Task: estimate the DFT (LDA) result for As substituting for Sn (site 2 of 8) in Sn8Ge3Si5 in Pm (1 in 16).
Answer: D(E) averaged from about 0.4 eV below to about 0.4 eV above E_F 0.186 states/eV per atom

Task: estimate the rev-vdW-DF2 result for the ZnPtSr(100) surface in P4/nmm, no. 129 (10.8 Å thick layer).
Answer: D(E) averaged from about 0.2 eV below to about 0.2 eV above E_F 0.374 states/eV per atom

Task: estimate the rVV10 result for Sb substituting for Se (next to 2 Ti and 1 Zr) in ZrTiSe4 in P2/m (1 in 16).
Answer: D(E) averaged from about 0.4 eV below to about 0.4 eV above E_F 0.364 states/eV per atom

Q: What does DFT-HSE06 give for ordered Cs₀.₅K₀.₅InPb in P4mm, no. 99 (remark: doubtful)?
A: The D(E) averaged from about 0.4 eV below to about 0.4 eV above E_F is 0.162 states/eV per atom.

Task: estimate the r²SCAN+SOC result for the AlTaTiN(112̄0) surface in P6̄m2, no. 187 (6.0 Å thick layer).
Answer: electron work function 3.6 eV

Q: What does HISS give for WSc₇Si₁₆ in Cc, no. 9 (far configuration)?
A: The D(E) averaged from about 0.4 eV below to about 0.4 eV above E_F is 0.241 states/eV per atom.

Q: What does HSE06+D3(BJ) give for ordered Sn₀.₅Ge₀.₅S₀.₂₅Se₁.₇₅ in Pm, no. 6?
A: The calculated largest E_g near the Fermi energy is 0.741 eV and the calculated E_gap (HOMO-LUMO) is 0.741 eV.

Q: What does vdW-DF3-opt2 give for the (100) surface of Nb3MoCN2 in Immm (10.9 Å film)?
A: The D(E) averaged from about 0.2 eV below to about 0.2 eV above E_F is 0.435 states/eV per atom.

Q: What does DFT (LDA) give for P(Se) (site 2 of 2) in W₄TaS₈Se₂ in P1, no. 1 (substituted fraction x = 1/4) (remark: doubtful: the average over energy may be far from the value at the Fermi level itself, and can even change the other way)?
A: The D(E) averaged from about 0.4 eV below to about 0.4 eV above E_F is 0.302 states/eV per atom.

Q: What does TASK give for the (101) surface of Rb2PdBr4Cl2 in I4/mmm (11.8 Å film)?
A: The electron affinity χ is 5.2 eV.

Task: estimate the DFT-PBEsol result for ordered In₀.₆Ga₀.₄P in C2, no. 5.
Answer: polycrystalline longitudinal sound velocity 5.197 km/s, isotropic aggregate V_S 2.921 km/s and Debye temperature derived from elastic moduli 339.8 K

Q: What does DFT-r2SCAN give for the WFe₅Si₄(110) surface in P4/mmm, no. 123 (5.8 Å thick layer) (remark: doubtful: it includes the strain energy of another functional's geometry)?
A: The surface energy per unit area is 2.5 J/m2.

Q: What does SOGGA give for Pd₃PtLa₄ in Pmm2, no. 25?
A: The atomic volume is 24 Å³ per atom.

Task: estimate the DFT-HSE06 result for Pb(Al) in ordered Ga₁.₅Al₀.₅NP in Amm2, no. 38 (substituted fraction x = 1/4) (remark: doubtful: the moment doesn't fit the electron count, so bands are partly filled on this k-mesh).
Answer: calculated E_gap (HOMO-LUMO) 0.000 eV, total magnetic moment per cell 0.750 μB and largest local magnetic moment (spin contribution) 0.152 μB

Task: estimate the optB86b-vdW result for the (100) surface of lanthanum titanium trioxide (LaTiO₃) in C2/m, no. 12 (13.1 Å thick layer).
Answer: D(E) averaged from about 0.2 eV below to about 0.2 eV above E_F 0.250 states/eV per atom

Task: estimate the MS-PBEl result for Nb substituting for Mg in Mg2SiO4 in I41/amd (1 in 8) (remark: doubtful: it includes the strain energy of another functional's geometry).
Answer: substitution energy 4.2 eV

Q: What does SevenNet-l3i5 (machine-learned potential) give for the ordered Ta₀.₅Nb₀.₅W₃(010) surface in Imm2, no. 44 (9.0 Å thick layer)?
A: The surface energy per unit area is 3.0 J/m2.

Q: What does DFT-r2SCAN give for Cd(La) in rhombohedral lanthanum gallate in R3̄c, no. 167 (substituted fraction x = 1/8)?
A: The largest local magnetic moment (spin contribution) is 0.070 μB.

Task: estimate the DFT-PBEsol result for Sb(Sn) in SnFeAg₂Se₄ in Pmn2₁, no. 31 (substituted fraction x = 1/4) (remark: doubtful).
Answer: total magnetic moment per cell 0.258 μB and largest local magnetic moment (spin contribution) 3.046 μB

Task: estimate the DFT-HSE06 result for a neutral Se vacancy (site 1 of 4) in a sheet of Sn3GeS4Se4 (36-atom cell).
Answer: IP 6.1 eV

Q: What does DFT-r2SCAN give for a (001) film of Ta4NbC5 (about 9 Å thick, with V for the outermost Ta)?
A: The electron work function is 4.0 eV.

Q: What does DFT-PBEsol give for Pt(Cu) (q = 0) in Cu₄Pd₄Pt in I4/mmm, no. 139 (supercell size: 27 atoms, reference: pure elements)?
A: The E_form is 0.1 eV.

Q: What does DFT-PBEsol give for the Nb₂Ti₂CN₃(110) surface in P4/mmm, no. 123 (4.3 Å thick layer)?
A: The surface energy per unit area is 1.6 J/m2.

Task: estimate the r²SCAN-L result for Ag₂PtY in I4/mmm, no. 139.
Answer: D(E) averaged from about 0.2 eV below to about 0.2 eV above E_F 0.315 states/eV per atom and avg. Fermi velocity v_F 6.287 10⁵ m/s

Task: estimate the HSEsol result for the (010) surface of yttrium niobate (YNbO₄) in P2/c, no. 13 (16.2 Å thick layer).
Answer: calculated energy band gap 4.7 eV
Experiment gives bulk YNbO4 (C2/c) a band gap of 4.1 eV.

Q: What does DFT-r2SCAN give for the (001) surface of MoGaO3 in C2/c (7.8 Å film) (remark: not the ground state; doubtful)?
A: The IP is 4.0 eV.

Task: estimate the DFT-r2SCAN result for the V₄SiSb₂(101) surface in I4/mcm, no. 140 (10.5 Å thick layer).
Answer: surface energy per unit area 1.6 J/m2

Q: What does DFT (LDA) give for V(Pt) (q = 0) in PtCo₄Ti in F4̄3m, no. 216 (supercell size: 24 atoms, reference: pure elements) (remark: doubtful: it includes the strain energy of another functional's geometry)?
A: The E_form is 3.5 eV.

Task: estimate the DFT-PBEsol result for the (010) surface of Zr6FeCo5 in Cmmm (6.7 Å film).
Answer: electron work function 4.0 eV

Task: estimate the MACE-MPA-0 (machine-learned potential) result for the Ru₃Cr(001) surface in Pmmn, no. 59 (4.6 Å thick layer).
Answer: surface energy per unit area 2.4 J/m2

Task: estimate the HSEsol result for B(C) in CaC₆ in P6₃/mmc, no. 194 (x_B = 2.08%).
Answer: D(E) averaged from about 0.4 eV below to about 0.4 eV above E_F 0.163 states/eV per atom

Task: estimate the optPBE-vdW result for Mg6Pt2Ag in P-3m1 (remark: doubtful: it includes the strain energy of another functional's geometry).
Answer: formation energy per atom -0.5 eV/atom